{"formula": "otherwise hydrogen-covered germanium (001)-(2×1) surface", "case": "reaction AsH2* + H* → AsH* + H2(g) (elimination from an adsorbed fragment; the group's H leaves with the other site's H) at the two atoms of one dimer (Ge-AsH2 and Ge-H), 2.56 nm² slab cell", "xc": "rev-vdW-DF2//r²SCAN+rVV10", "remark": "not checked against measurements; its electronic state is in doubt", "energy barrier [eV]": 1.46, "maximum uphill energy along the full pathway through desorption, from any state to any later one [eV]": 1.56}
{"formula": "hydroxylated (101) face of α-cristobalite (SiO2) bearing 4.9 Q³ silanols per nm²", "case": "etch step (*O)SiF3 + HCOOH(g) → *OH + SiF3(OCHO)(g) (HCOOH breaking the last Si-O back bond; once the site has reacted with 2 HF), periodic slab with a lateral area of 1.63 nm²", "xc": "r²SCAN+rVV10", "remark": "this method missed its lab check on barriers; a higher saddle may lie on the way; the saddle covers only a later part of the step; the saddle may be that of another motion", "activation energy E_a with respect to the adsorbed reactant state [eV]": 1.03, "E(TS) − E(separated reactants) [eV]": 0.26, "largest forward energy span between any two states of the reaction profile, including desorption [eV]": 1.32}
{"formula": "InN (10-10) surface, otherwise clean", "case": "reaction Cl* + H* → HCl(g) (recombinative desorption) at two bonded surface atoms (In-Cl and N-H), 1.61 nm² slab cell", "xc": "HSE06-D3(BJ)//r²SCAN+rVV10", "remark": "r2SCAN+rVV10 missed its lab check on barriers; no saddle was found", "energy barrier [eV]": 3.40}
{"formula": "clean anatase TiO2(101)", "case": "reaction Zr(NMe2)4 → Zr(NMe2)3* + NMe2* (dissociative adsorption), periodic cell with a 1.16 nm² cross section", "xc": "RPBE//r²SCAN+rVV10", "remark": "r2SCAN+rVV10 missed its lab check on barriers; a higher saddle may lie on the way; crowded by its periodic images; the saddle covers only a later part of the step", "reaction barrier with respect to the adsorbed initial state [eV]": 0.20, "ΔE‡ relative to separated reactants [eV]": 0.60, "overall E_a (max. rise from any state to a later state) [eV]": 0.60}
{"formula": "β-Si3N4(0001) (OH: 6.0 nm⁻², NH: 6.0 nm⁻²)", "case": "etch step (*N)2(*NH)Si(OH) + HF(g) + NH3(g) → (*N)(*NH)SiF(OH) + *NH + NH3(g) (HF breaking the Si-N back bond (to *N), with NH3 as the proton's relay), periodic slab with a lateral area of 1.50 nm²", "xc": "HSE06-D3(BJ)//r²SCAN+rVV10 with a ωB97M-V cluster correction", "remark": "r2SCAN+rVV10 missed its lab check on barriers; a higher saddle may lie on the way; a proton is already shared or passed in the adsorbed state; the saddle covers only a later part of the step; the surface is metastable, as it has a lower form", "activation energy E_a with respect to the adsorbed reactant state [eV]": 1.50, "largest forward energy span between any two states of the reaction profile, including desorption [eV]": 1.50}
{"formula": "hydroxylated m-HfO2(-111) surface with 2.3 nm⁻² terminal and 2.3 nm⁻² bridging OH", "case": "reaction O-H* + SiH3Cl → O-SiH3* + HCl (first ligand exchange), periodic cell with a 1.31 nm² cross section", "xc": "HSE06-D3(BJ)//r²SCAN+rVV10", "remark": "r2SCAN+rVV10 missed its lab check on barriers; a higher saddle may lie on the way; a lower path may exist; other bonds change too", "reaction barrier with respect to the adsorbed initial state [eV]": 1.56, "ΔE‡ relative to separated reactants [eV]": -0.08, "reverse reaction barrier, measured from an intermediate [eV]": 1.91, "maximum rise in energy from any state to a later one on the full reaction and desorption profile [eV]": 1.81}
{"formula": "amorphous hydrogenated silicon-rich nitride (SiN:H) with 13 atomic percent hydrogen (simulation cell Si52N56H16)", "case": "reaction Si-H + HCl → Si-Cl + H2 of one molecule with one Si-H bond, at the bond with the lowest TS energy found", "xc": "r²SCAN+rVV10", "remark": "barely checked against measurements; the glass is a bond-switching model; probably about 0.2 eV too low, to judge by coupled cluster on molecules; the molecule may have easier ways to react", "activation barrier ΔE‡ referenced to the molecule's most stable precursor state at the bond [eV]": 0.55}
{"formula": "MgSiO3 (amorphous)", "case": "reaction Mg-O + H2 → Mg-H + H-O of one molecule with one Mg-O bond, at the bond with the lowest TS energy found", "xc": "r²SCAN+rVV10", "remark": "barely checked against measurements; a learned potential made the glass; probably about 0.2 eV too low, to judge by coupled cluster on molecules; the search is unsure in glasses with a metal; a higher saddle may lie on the way", "activation barrier ΔE‡ referenced to the molecule's most stable precursor state at the bond [eV]": 0.84}
{"formula": "otherwise uncovered Si0.5Ge0.5(001)-2×1, commensurate with the silicon lattice at −2.0% strain", "case": "reaction SiCl2* → SiCl* + Cl* (decomposition of an adsorbed fragment; the group's Cl moves to a surface Si atom that is two bonds from its site) bridging the two atoms of one dimer (Si and Si), 2.36 nm² slab cell", "xc": "RPBE//r²SCAN+rVV10", "remark": "r2SCAN+rVV10 missed its lab check on barriers; may be too high, as neighbouring dimers tilt alike at a saddle; one random arrangement of the alloy", "energy barrier [eV]": 0.44}
{"formula": "InGaZnO4 (amorphous)", "case": "reaction Ga-O + NH3 → Ga-NH2 + H-O of one molecule with one Ga-O bond, at a 1.84 Å scissile bond chosen as representative, where the attacked gallium has 4 O ligands and the leaving oxygen binds 2 Ga and 1 Zn at 111° and 113° to the bond", "xc": "rev-vdW-DF2 on r²SCAN+rVV10 geometries", "remark": "barely checked against measurements; a learned potential made the glass; other bonds change too; probably about 0.2 eV too low, to judge by coupled cluster on molecules; the search is unsure in glasses with a metal; includes the molecule's move from another atom, where it may react more easily; the attacked bond doesn't fully break", "activation barrier ΔE‡ referenced to the molecule's most stable precursor state at the bond [eV]": 1.56}
{"formula": "bare Ti(0001)", "case": "reaction NH3 → NH2* + H* (dissociative adsorption), 1.19 nm² cell", "xc": "rev-vdW-DF2//r²SCAN+rVV10", "remark": "r2SCAN+rVV10 missed its lab check on barriers; its electronic state is in doubt; r2SCAN+rVV10's magnetism here may be an artefact", "energy barrier measured from the adsorbed state [eV]": 0.44, "apparent activation energy (TS relative to the separated reactants) [eV]": -0.71, "reverse barrier [eV]": 1.79}
{"formula": "adsorbate-free Cu(110)", "case": "etch step CH3F(g) → CH3 (on 2 Cu) + F (on 2 Cu) (CH3F breaking its C-F bond), lateral cell area of 1.08 nm²", "xc": "rev-vdW-DF2//r²SCAN+rVV10", "remark": "not checked against measurements; its electronic state is in doubt", "energy barrier from the adsorbed state [eV]": 1.23, "energy of the transition state relative to the isolated reactants [eV]": 1.03, "reverse barrier [eV]": 1.90, "overall activation barrier (maximum energy increase from any state to a subsequent one) [eV]": 1.23}
{"formula": "a-Si2N2O (1.7 NH2 nm⁻², 3.4 OH nm⁻², 3.4 NH nm⁻²)", "case": "etch step (*N)(*O)2Si(NH2) + HF(g) → (*N)(*O)2SiF + NH3(g) (HF replacing NH2, with a neighbouring group of the surface as the proton's relay), reacting Si: initial d(Si-O) = 1.63, 1.64 Å, d(Si-N) = 1.71, 1.72 Å, 1.71 Å bond broken, 1.18 nm² supercell", "xc": "r²SCAN+rVV10", "remark": "this method missed its lab check on barriers; its edge-sharing tetrahedra may be unusually reactive; one patch of a glass that a learned potential made; one site of one small amorphous model; the surface is metastable, as it has a lower form", "activation energy E_a with respect to the adsorbed reactant state [eV]": 0.70, "E(TS) − E(separated reactants) [eV]": -0.29, "backward barrier from a reaction intermediate [eV]": 1.07}
{"formula": "bare amorphous Al2O3", "case": "etch step *AlCl + HCl(g) → *AlCl-Cl + H (on 1 Cl) (HCl splitting its H-Cl bond; once the site has reacted with 1 HCl), at a site with one Al that starts bonded to O at 1.71, O at 1.79, O at 1.82 and Cl at 2.11 Å, 1.11 nm² cell", "xc": "HSE06-D3(BJ)//r²SCAN+rVV10", "remark": "not checked against measurements; a lower path may exist; one patch of a glass that a learned potential made", "activation energy E_a with respect to the adsorbed reactant state [eV]": 0.89, "E(TS) − E(separated reactants) [eV]": 0.33}
{"formula": "TiSi2O6 (amorphous)", "case": "reaction Ti-O + NH3 → Ti-NH2 + H-O of one molecule with one Ti-O bond, at one 2.18 Å bond selected for low product energy, attacked Ti coordinated by 6 O, leaving O by 3 Ti, Ti–O–Ti angles of 92° and 98° to the breaking bond", "xc": "PBE0-D3(BJ) on r²SCAN+rVV10 geometries", "remark": "barely checked against measurements; a learned potential made the glass; other bonds change too; probably about 0.2 eV too low, to judge by coupled cluster on molecules; the search is unsure in glasses with a metal; includes the molecule's move from another atom, where it may react more easily", "activation barrier ΔE‡ referenced to the molecule's most stable precursor state at the bond [eV]": 1.19}
{"formula": "Si(110), with one F on each top Si atom", "case": "etch step (*Si)(*SiF)SiF2 + HCl(g) → (*Si)SiClF2 + *SiHF (HCl breaking the Si-Si chain bond; once the site has reacted with 1 F2), 1.25 nm² cell", "xc": "r²SCAN+rVV10", "remark": "this method missed its lab check on barriers", "activation energy E_a with respect to the adsorbed reactant state [eV]": 1.62, "E(TS) − E(separated reactants) [eV]": 1.36, "reverse barrier [eV]": 1.80, "overall reaction barrier, taken as the greatest climb from any state to one after it [eV]": 1.62}
{"formula": "otherwise H-passivated 3C-SiC(001)-2×1", "case": "reaction SiH4(g) → SiH3* + H* (dissociative adsorption) at the two atoms of one dimer (bare Si and bare Si), 1.52 nm² slab cell", "xc": "r²SCAN+rVV10", "remark": "this method missed its lab check on barriers", "energy barrier measured from the adsorbed state [eV]": 0.14, "apparent activation energy (TS relative to the separated reactants) [eV]": -0.38, "reverse barrier [eV]": 2.70, "effective energy barrier (largest climb from any state to any later state on the path) [eV]": 0.14}
{"formula": "ZnSnO3 (amorphous)", "case": "reaction Sn-O + H2 → Sn-H + H-O of one molecule with one Sn-O bond, site: one bond selected for low TS energy, length: 1.96 Å, attacked Sn neighbours: 5 O, leaving O neighbours: 2 Zn + 1 Sn, angles to the bond at O: 104°, 124°", "xc": "rev-vdW-DF2 on r²SCAN+rVV10 geometries", "remark": "barely checked against measurements; a learned potential made the glass; probably about 0.2 eV too low, to judge by coupled cluster on molecules; the search is unsure in glasses with a metal; reducing the cations instead may be far more favourable; the attacked bond doesn't fully break; a higher saddle may lie on the way", "activation barrier ΔE‡ referenced to the molecule's most stable precursor state at the bond [eV]": 0.33}
{"formula": "clean β-Ga2O3(010) surface", "case": "etch step SF4(g) → F (on 2 Ga) + SF3 (on 1 O) (SF4 breaking its S-F bond), periodic slab with a lateral area of 1.37 nm²", "xc": "r²SCAN+rVV10", "remark": "not checked against measurements; no saddle was found; the barrier from the intact adsorbed state is unknown; the surface is metastable, as it has a lower form", "activation barrier with respect to the path's initial configuration [eV]": 0.00}
{"formula": "hydroxylated m-ZrO2 ((-111)) with surface densities of 2.3 terminal OH, 2.3 bridging OH and 2.3 H2O per nm²", "case": "reaction O-H* + InMe3 → O-InMe2* + CH4 (first ligand exchange), 1.33 nm² slab cell", "xc": "ωB97M-V//r²SCAN+rVV10", "remark": "r2SCAN+rVV10 missed its lab check on barriers; other bonds change too", "energy barrier measured from the adsorbed state [eV]": 0.77, "maximum uphill energy along the full pathway through desorption, from any state to any later one [eV]": 0.77}
{"formula": "clean AlSb (110) facet", "case": "reaction AsH2C(CH3)3(g) → AsHC(CH3)3* + H* (dissociative adsorption; AsHC(CH3)3 goes to the Al atom and H to the Sb atom) at two bonded surface atoms (bare Al and bare Sb), 1.61 nm² slab cell", "xc": "ωB97M-V//r²SCAN+rVV10", "remark": "r2SCAN+rVV10 missed its lab check on barriers", "energy barrier measured from the adsorbed state [eV]": 1.58, "apparent activation energy (TS relative to the separated reactants) [eV]": 0.37, "reverse barrier [eV]": 1.03}
{"formula": "AlN(0001)-(2×2)-Al_ad, clean surface", "case": "reaction N2H4(g) → NH2* + NH2* (dissociative adsorption; NH2 goes to the Al adatom and NH2 to the Al rest atom) at an adatom and the nearest rest atom (bare Al and bare Al), 1.00 nm² slab cell", "xc": "HSE06-D3(BJ)//r²SCAN+rVV10", "remark": "r2SCAN+rVV10 missed its lab check on barriers; an electron probably moves on adsorption; the surface has already gained unpaired spins", "energy barrier measured from the adsorbed state [eV]": 0.88}
{"formula": "bare (100) facet of NiO", "case": "etch step COF2(g) → COF (on 1 Ni and 1 O) + F (on 2 Ni), with the surface's Ni-O parted (COF2 breaking its C-F bond), lateral cell area of 1.38 nm²", "xc": "HSE06-D3(BJ)//r²SCAN+rVV10", "remark": "not checked against measurements; a higher saddle may lie on the way; a lower path may exist; no Hubbard U; the path starts from an adduct; the saddle covers only a later part of the step; the saddle covers only part of the step; the saddle may be that of another motion", "energy barrier from the adsorbed state [eV]": 0.69, "energy of the transition state relative to the isolated reactants [eV]": -0.27, "reverse barrier [eV]": 0.04}
{"formula": "bare (100) facet of MgO", "case": "ligand transfer O* + COF2 → O-COF* + F*, which hands F to a top Mg atom (originally bonded to 5 O), lateral cell area of 1.41 nm²", "xc": "ωB97M-V//r²SCAN+rVV10", "remark": "not checked against measurements; a lower path may exist; the saddle may be that of another motion", "energy barrier from the adsorbed state [eV]": 0.66, "energy of the transition state relative to the isolated reactants [eV]": -0.74, "reverse barrier [eV]": 0.01}